DFT results

Formula & Case & Functional & Remark & Result \\
\hline
α-cristobalite SiO2(101) with 4.9 single silanols per nm² & reaction Y-O-H* + ZrCl4 → Y-O-ZrCl3* + HCl (next cycle's ligand exchange; following O-H* + YCp3 → O-Y(C5H5)2* + CpH and then O-Y(C5H5)2* + H2O → O-Y(C5H5)(OH)* + CpH and then O-Y(C5H5)(OH)* + H2O → O-Y(OH)2* + CpH; the grafted Y is bonded to three O and one OH of the surface), 1.63 nm² cell & r²SCAN+rVV10 & a surface group had already gained or lost an atom, unlike in the equation; the starting fragment isn't quite the equation's & ΔZPE (adsorbed reactants → transition state) -0.09 eV; zero-point energy of the transition state relative to that of the isolated reactants -0.03 eV; ΔE$_{ZPE}$ of reaction, separated products minus separated reactants -0.07 eV \\
β-Si3N4(10-10) with 4.5 NH2 and 4.5 NH per nm² & etch step (*N)2Si(OH)2 + H2O(g) → (*N)Si(OH)3 + *NH (H2O breaking the Si-N back bond, with a neighbouring group of the surface as the proton's relay; once the site has reacted with 1 H2O), 1.32 nm² cell & r²SCAN+rVV10 & - & ZPE correction to E$_{a}$ (adsorbed state → TS) -0.09 eV; ZPE(TS) − ZPE(separated reactants) -0.01 eV; zero-point energy term in the adsorption energy of the pre-reaction complex 0.08 eV; vibrational zero-point correction to the product energy with respect to the infinitely separated reactants 0.11 eV \\
Si(100)-(2×1) with one OH and one H per dimer, all OH on the same side of the dimer row & reaction O-H* + Sn(NMe2)4 → O-Sn(NMe2)3* + HNMe2 (first ligand exchange), cell cross-section 1.18 nm² parallel to the surface & r²SCAN+rVV10 & - & zero-point vibrational energy (ZPVE) correction to the barrier height, measured from the adsorbed state -0.08 eV; ΔZPE of the transition state relative to the separated reactants -0.05 eV; ZPE shift of the initial-state adsorption energy (before reaction) 0.03 eV; ZPE contribution to the overall reaction energy, with reactants and products both at infinite separation 0.02 eV \\
clean InAs(001)-β2(2×4) & reaction PH2C(CH3)3(g) → PHC(CH3)3* + H* (dissociative adsorption; PHC(CH3)3 goes to the In atom and H to the As atom) at a threefold atom at the trench's edge and the dimer atom that it bears (bare In and bare As), 2.96 nm² cell & r²SCAN+rVV10 & - & zero-point vibrational energy (ZPVE) correction to the barrier height, measured from the adsorbed state -0.12 eV; ΔZPE of the transition state relative to the separated reactants -0.10 eV; ZPE shift of the initial-state adsorption energy (before reaction) 0.02 eV; ΔE$_{ZPE}$ of the product state, referenced to the separated reactants -0.02 eV \\